First-principles data

Within rev-vdW-DF2, atomically adsorbed tantalum on I-covered Al3Ta(110) (Al-terminated, initial I coverage 2.9 per nm²) (periodic surface cell of 1.4 square nanometres) (remark: an adsorbed state may be short-lived) is found to have a shortest adsorbate-surface Ta-Ta bond length of 2.65 Å and a smallest bond length between Ta of the adsorbate and Al of the surface of 2.83 Å.